First-principles data

r²SCAN run on YbReO3 (space group Pnma, #62) finished: mean atomic volume = 11.7 Å³/atom
r²SCAN run on HfZr4Zn (space group P4/mmm, #123) finished: mean atomic volume = 21.6 Å³/atom